## As₂Te₂Se [R-3m], temperature: 300, mass of: As, mass: 209.0
Boltzmann equation in r²SCAN+D4, with As's mass set to 209 results
average phonon linewidth-to-frequency ratio at 300 K from the r2SCAN Boltzmann transport equation with the mass of one element modified: 15 %

## Bi₆IrO₁₂ [R-3], temperature: 300, mass of: Ir, mass: 58.9
Boltzmann equation in r²SCAN, with Ir's mass set to 58.9 results
average phonon linewidth-to-frequency ratio at 300 K from the r2SCAN Boltzmann transport equation with the mass of one element modified: 4.23 %
relative coherence contribution to the lattice thermal conductivity at 300 K (BTE, r2SCAN, one element's mass changed): 22.01 %
four-phonon contribution to the total scattering rate of heat-carrying phonons at 300 K with one element's mass modified (BTE, r2SCAN): 12.7 %
κ-weighted median phonon MFP at 300 K with mass substitution on one element (Boltzmann transport, r2SCAN meta-GGA): 18.7 nm